reaction Ir(C2H4)2(acac)* → Ir(CH3C(O)CC(CH3)O)(C2H4)2* + H* on Ir(111) precovered with 6.2 CH3 per nm², 1.61 nm² cell, acac: acetylacetonate by harmonic transition-state theory on r2SCAN+rVV10//rev-vdW-DF2 (remark: the same calculation in rev-vdW-DF2 missed its lab check on clean surfaces' barriers; may be too fast, as any rise to the separated fragments isn't counted) => log₁₀ of the forward rate constant kf (s⁻¹) at 200 °C 3.4, log₁₀ of the forward rate constant kf (s⁻¹) at 300 °C 4.6, log₁₀ of the forward rate constant kf (s⁻¹) at 400 °C 5.5, common logarithm of the reaction probability per surface collision from the gas phase at 300 °C, layer blocking not included -6.6
the reaction Si2H6* → SiH3SiH2* + H* on Ni/Si-terminated NiSi(010) (axes b < a < c) by harmonic transition-state theory on r2SCAN+rVV10//rev-vdW-DF2 (remark: the same calculation in rev-vdW-DF2 missed its lab check on barriers; an adsorbate has partly split; further bonds break past the saddle) => log₁₀ of the forward rate constant kf (s⁻¹) at 200 °C 10.8, log₁₀ of the forward rate constant kf (s⁻¹) at 300 °C 11.2, log₁₀ of the forward rate constant kf (s⁻¹) at 400 °C 11.6
splitting of chemisorbed CH3CH2NCH2 into adsorbed CH2CH2NCH2 and a hydrogen adatom on Al-terminated Ni2Al3(10-11) by harmonic transition-state theory on rev-vdW-DF2 (remark: this method missed its lab check on barriers) => log₁₀ of the forward rate constant kf (s⁻¹) at 200 °C -3.5, log₁₀ of the forward rate constant kf (s⁻¹) at 300 °C -0.7, log₁₀ of the forward rate constant kf (s⁻¹) at 400 °C 1.2, log10(k_rev/s⁻¹) at 300 °C, per site at unit coverages -0.4, log10 of the reaction probability per gas-surface collision at 300 °C 0.0
NH3* → NH2* + H* on Ru(10-15) precovered with 1.2 dmbd nm⁻², 1.69 nm² cell, dmbd: 2,3-dimethylbutadiene by harmonic transition-state theory on optB88-vdW//rev-vdW-DF2 (remark: the same calculation in rev-vdW-DF2 missed its lab check on clean surfaces' barriers) => log₁₀ of the forward rate constant kf (s⁻¹) at 200 °C 5.3, log₁₀ of the forward rate constant kf (s⁻¹) at 300 °C 6.5, log₁₀ of the forward rate constant kf (s⁻¹) at 400 °C 7.3, log10(k_rev/s⁻¹) at 300 °C, per site at unit coverages -0.1
MoSi2(110) surface step MoOBr(a) → MoBr(a) + O(a) (tetragonal phase, Mo/Si-terminated) by harmonic transition-state theory on optB88-vdW//rev-vdW-DF2 (remark: the same calculation in rev-vdW-DF2 missed its lab check on barriers; the saddle has no imaginary mode on a rigid slab) => log₁₀ of the forward rate constant kf (s⁻¹) at 200 °C 0.2, log₁₀ of the forward rate constant kf (s⁻¹) at 300 °C 2.4, log₁₀ of the forward rate constant kf (s⁻¹) at 400 °C 3.9, log10(k_rev/s⁻¹) at 300 °C, per site at unit coverages 8.5
cyclo[CH(SiH3)CHCHCHCH]* + * → cyclo[CH(SiH2)CHCHCHCH]* + H* on Si-terminated ZrSi2(021), Miller indices referred to axes with c < a < b by harmonic transition-state theory on rev-vdW-DF2 (remark: this method missed its lab check on barriers; the barrier may be too low, as DFT didn't follow the whole path) => log₁₀ of the forward rate constant kf (s⁻¹) at 200 °C 7.1, log₁₀ of the forward rate constant kf (s⁻¹) at 300 °C 8.0, log₁₀ of the forward rate constant kf (s⁻¹) at 400 °C 8.6, log10(k_rev/s⁻¹) at 300 °C, per site at unit coverages 1.5, log10 of the reaction probability per gas-surface collision at 300 °C 0.0
reaction Si3H8* → SiH3SiH2* + SiH3* on Si-terminated PtSi(011) (axes b < a < c) precovered with 15.8 Si per nm², 1.58 nm² surface supercell by harmonic transition-state theory on RPBE//rev-vdW-DF2 (remark: the search may have missed a lower arrangement of the layer; the reactant is unbound in this method, so this means little) => log₁₀ of the forward rate constant kf (s⁻¹) at 200 °C 0.2, log₁₀ of the forward rate constant kf (s⁻¹) at 300 °C 2.3, log₁₀ of the forward rate constant kf (s⁻¹) at 400 °C 3.8
splitting of chemisorbed CH3CCH2 into adsorbed CH2CCH2 and a hydrogen adatom on Al-terminated NiAl(100) by harmonic transition-state theory on RPBE//rev-vdW-DF2 => log₁₀ of the forward rate constant kf (s⁻¹) at 200 °C 2.8, log₁₀ of the forward rate constant kf (s⁻¹) at 300 °C 4.6, log₁₀ of the forward rate constant kf (s⁻¹) at 400 °C 5.8, log10(k_rev/s⁻¹) at 300 °C, per site at unit coverages 1.2